First-principles data

crystal, case, theory, remark, "core-level Hf 4f7/2 binding energy (from the vacuum level of the adsorbate-free surface, calibrated to one measured line) [eV]"
"fluorinated monoclinic HfO2(001), with 7.6 bridging F per nm²", "surface Hf atom (bonded to 4 O and 2 F, and to C of the adsorbate; 1.0 Å below the adsorbate-free surface's top heavy atom) beside intact adsorbed Ru(EtCp)2, coverage 0.95 per nm²", PBEsol ΔSCF on r²SCAN+rVV10 geometries, "its lab check passed, but had no case like this; one of several forms of this termination; the surface is metastable, as it has a lower form; its calibration, in a metal, may not carry over; less sure, as electrons probably drifted into a level that the hole pulls down; less sure for a transition metal in a compound", 22.16